Simulation summary

r2SCAN+rVV10 run on slab model of the tetragonal ZrO2 (001) surface (P42/nmc, free-standing, 6 cation layers), clean surfaces, biaxial strain ε = -1.5%, indices of the 3.6 × 3.6 × 5.2 Å bulk cell (remark: not checked against measurements) finished: average bond length d_avg in cation layer 1 from the surface (mean of both sides of the slab) = 2.043 angstrom, average bond length d_avg in cation layer 2 from the surface (mean of both sides of the slab) = 2.105 angstrom, average bond length d_avg in cation layer 3 from the surface (mean of both sides of the slab) = 2.123 angstrom
r2SCAN+rVV10 run on substrate-free HfO2 film with a thickness of 8 cation layers, cut parallel to the (110) plane of the polar Pca21 crystal, polarization along c, NH3 adsorbed on both sides, 1 per side per 36 Å² surface cell (remark: not checked against measurements) finished: average bond length d_avg in cation layer 1 from the surface (mean of both sides of the slab) = 2.091 angstrom, average bond length d_avg in cation layer 2 from the surface (mean of both sides of the slab) = 2.127 angstrom, average bond length d_avg in cation layer 3 from the surface (mean of both sides of the slab) = 2.125 angstrom, average bond length d_avg in cation layer 4 from the surface (mean of both sides of the slab) = 2.130 angstrom
r2SCAN+rVV10 run on antipolar Pbca Hf0.5Zr0.5O2 (100) slab in vacuum (6 cation layers), indexing basis (a, b, c) = (10.0, 5.2, 5.1) Å, interleaved Hf and Zr planes, ε∥ = +3% (biaxial), both faces bare (remark: not checked against measurements) finished: average bond length d_avg in cation layer 1 from the surface (mean of both sides of the slab) = 2.081 angstrom, average bond length d_avg in cation layer 2 from the surface (mean of both sides of the slab) = 2.161 angstrom, average bond length d_avg in cation layer 3 from the surface (mean of both sides of the slab) = 2.166 angstrom